r²SCAN run on Mg₂TeO₅ (C2/c, #15) finished: formation energy per atom = -2.12 eV per atom
r²SCAN run on thortveitite-type In₂Si₂O₇ finished: Fröhlich α (electrons) = 1.80, binding energy of the electron polaron = 124 meV, polaronic electron mass = 0.54 mₑ, effective LO phonon energy ħω_LO = 67 meV
r²SCAN run on Cu₂HfTe₃ (C2/m, #12), 300 K finished: phonon frequency at which cumulative κ_lat reaches 50% of the total = 27 cm⁻¹, phonon frequency at which cumulative κ_lat reaches 90% of the total = 61 cm⁻¹
r2SCAN + SOC run on Ba₃(PSe₄)(PO₄) (P-1, #2) finished: electrical conductivity per relaxation time σ/τ of the undoped material at 900 K = 0.00011 ×10¹⁸ per Ω m s
r2SCAN+U run on Na₂Ni(SeO₄)₂·2H₂O (P-1, #2) finished: V/N = 10.6 Å³ per atom
HSE06 run on delafossite CuInO2 (R-3m), Cu 2p3/2 core level finished: binding energy below the valence band edge = 929.37 eV
r2SCAN + SOC run on KPd2O3 (R-3m), electrons (remark: The undoped crystal's own electrons and holes change the coefficient by 10 μV/K or more up to 10¹⁹ per cm³ at 600 K and up to 10²⁰ at 900 K, and the second set's often at heavier doping and lower temperature too. Those values, of which some even have their sign reversed, hang on the gap, and on giving electrons and holes the same relaxation time. r2SCAN usually makes a gap too narrow. HSE06 gives these bands a gap of 1.71 eV) finished: S (600 K, doping 1e+18 cm⁻³) = 136 uV/K, S (600 K, doping 1e+19 cm⁻³) = -224 uV/K, S (600 K, doping 1e+20 cm⁻³) = -409 uV/K, S (600 K, doping 1e+21 cm⁻³) = -217 uV/K
r²SCAN run on oxide argyrodite Li₆O(PO₄)Br finished: largest longitudinal piezoelectric stress constant = 0.63 C m⁻², effective d33 along the optimum direction = 8.2 pC/N, largest shear component of the piezoelectric strain tensor = 14.1 pC/N, magnitude of the piezoelectric charge constant under hydrostatic pressure = 0.0 pC/N, maximum longitudinal piezoelectric voltage coefficient g33* = 90.0 mV m/N, max. thickness-mode k² = 4.0 %
r²SCAN run on SrCaZn₂F₈ (I-4, #82) finished: √⟨u²⟩ per Cartesian component for Sr at 0 K = 0.041 angstrom, √⟨u²⟩ per Cartesian component for Ca at 0 K = 0.049 angstrom, √⟨u²⟩ per Cartesian component for Zn at 0 K = 0.047 angstrom, √⟨u²⟩ per Cartesian component for F at 0 K = 0.069 angstrom
r2SCAN and HSE06 run on CsCuAlF₆ (Pnma, #62) (remark: has imaginary modes) finished: high-frequency dielectric constant = 2.18, refractive index (RI) = 1.48, birefringence = 0.031, sub-gap reflectivity R = 0.037, optical polarizability = 8.56 Å³ per formula unit, highest longitudinal-optic (LO) polar mode frequency = 700 cm⁻¹
HSE06 + SOC run on In₂GeTe₄ (I-42m, #121), negative charge carriers (e⁻) finished: S (300 K, doping 1e+18 cm⁻³) = -385 uV/K, S (300 K, doping 1e+19 cm⁻³) = -209 uV/K, S (300 K, doping 1e+20 cm⁻³) = -74 uV/K, S (300 K, doping 1e+21 cm⁻³) = -23 uV/K
r²SCAN run on Li2BeSiO4 (Pc) finished: single-crystal elastic constant C44 = 94.7 GPa, single-crystal elastic constant C55 = 90.6 GPa, single-crystal elastic constant C66 = 63.7 GPa, single-crystal elastic constant C15 = -0.9 GPa, single-crystal elastic constant C25 = -0.7 GPa, single-crystal elastic constant C35 = 1.2 GPa